Computed values

With r2SCAN meta-GGA, we obtain for ordered Mg₀.₅Zn₀.₅O [No. 164] (-1.2% uniaxial strain parallel to [112̄0]) a volume per atom of 9.5 Å^3/atom. Calculations on Rb₂FeAs₂O₇ [No. 9] with r2SCAN meta-GGA yield a highest spin moment of any atom of 3.630 μ_B. Calculations on BiVTe4 [P-6m2] with DFT-LDA yield a computed E_gap of 0.00 eV. With r2SCAN meta-GGA, we obtain for ordered TiPtGe₀.₅Si₀.₅ [No. 115] a harmonic mean of the directional hole effective masses of 0.655 m0, an arithmetic mean of the Voigt and Reuss shear moduli of 72.37 GPa, a Young's modulus (Voigt–Reuss–Hill average) of 190.6 GPa, a C11 of 284.0 GPa and a C12 of 95.27 GPa. Calculations on ordered HgS₀.₂Te₀.₈ [No. 160] (with the lattice vectors of Cd₅STe₄) with DFT-LDA yield an average nearest-neighbor distance of 2.697 angstrom and a mean Hg-site bond distance (CN = 4) of 2.730 angstrom. Calculations on Li₈HfO₆ [No. 148] with PBE0 yield a computed E_gap of 7.83 eV. With DFT-LDA, we obtain for β-Li₃N [No. 194] (+1.5% isotropic strain within the (101̄0) plane) (remark: without LO-TO splitting) a top zone-centre optical mode of 625 cm^-1. With HSE06 hybrid DFT, we obtain for ordered Hf₀.₅Ti₀.₅VO₄ [No. 44] (-0.8% isotropic strain within the (001) plane) a highest spin moment of any atom of 0.788 μ_B. With DFT (PBE), we obtain for Sn2Si2CGe3 [Amm2] an E_f of 0.35 eV per atom. With LDA (VWN), we obtain for FeCl₂ [No. 225] (remark: not the ground state; doubtful: it includes the strain energy of another functional's geometry) a ΔE relative to R3̄m of 404.7 meV/atom. Calculations on BaPbF₂Cl₂ [No. 166] with DFT (PBE) (remark: doubtful) yield a harmonic mean of the directional hole effective masses of 3.140 m0. With DFT-LDA, we obtain for delafossite CuAlO₂ [No. 166] a C33 of 636.8 GPa, a C44 of 40.53 GPa, a ν (Hill average) of 0.305, a polycrystalline P-wave velocity of 7.705 km/s, a transverse wave speed cT in a polycrystalline solid of 4.081 km/s and a Debye characteristic temperature from elastic data of 637.7 K. Calculations on Cs₂LiInCl₆ [No. 225] with optB88-vdW yield a computed minimum direct energy gap of 2.773 eV. Calculations on Mg₂Mn₃AlS₈ [No. 166] with vdW-DF-cx yield a highest spin moment of any atom of 2.066 μ_B. Calculations on Co₂PdPtCu₄ [No. 99] with SevenNet-0 (machine-learned potential) (remark: without LO-TO splitting) yield a top zone-centre optical mode of 236 cm^-1. With r2SCAN meta-GGA, we obtain for Pb2ZrNbO6 [P4/mmm] (+2% biaxial strain in the (001) plane) (remark: doubtful) an energy difference ΔE with respect to the unstrained lattice of 11.49 meV/atom. With DFT (PBEsol), we obtain for LiScO₂ [No. 92] a harmonic mean of the directional hole effective masses of 4.799 m0, an arithmetic mean of the Voigt and Reuss shear moduli of 19.71 GPa, a Young's modulus (Voigt–Reuss–Hill average) of 54.08 GPa, a C11 of 74.80 GPa and a C12 of 67.56 GPa. Calculations on ordered GaTe₀.₅Se₀.₂₅S₀.₂₅ [No. 156] with PBEsol0 yield a computed minimum direct energy gap of 1.424 eV. With optB88-vdW, we obtain for SnMoS₃Se [No. 156] a computed E_gap of 0.00 eV. With r2SCAN meta-GGA, we obtain for LiNb₂O₅ [No. 65] (+0.75% uniaxial strain parallel to [010]) a unit-cell edge length a of 4.045 angstrom, a unit-cell parameter b of 12.38 angstrom, a length of lattice vector c of 3.900 angstrom, a ρ of 4.638 g/cm^3, an average nearest-neighbor distance of 2.070 angstrom and a shortest Li–X distance (X in the first shell) of 2.772 angstrom. Calculations on ordered Sn₀.₅Ge₀.₅O₂ [No. 31] (+1% uniaxial strain parallel to [100]) with DFT (PBE) yield a harmonic mean of the directional hole effective masses of 1.515 m0, an energy difference ΔE with respect to the unstrained lattice of 1.026 meV/atom and a stress along the uniaxial loading direction (positive for tension) of 3.030 GPa. With PET-OMAD-S (machine-learned potential), we obtain for zinc-blende SnSb a ΔE relative to P6̄m2 of 138.7 meV/atom. With DFT (PBE), we obtain for Cs2TaNbO6 [Pmm2] a bulk modulus K of 65 GPa. Calculations on CoFePt2Ni4 [Pmmm] (-1.6% biaxial strain in the (001) plane) with DFT-LDA yield a unit-cell edge length a of 3.523 angstrom, a unit-cell parameter b of 3.530 angstrom, a length of lattice vector c of 7.290 angstrom, a ρ of 13.55 g/cm^3, an average nearest-neighbor distance of 2.494 angstrom and a shortest Co–X distance (X in the first shell) of 2.494 angstrom.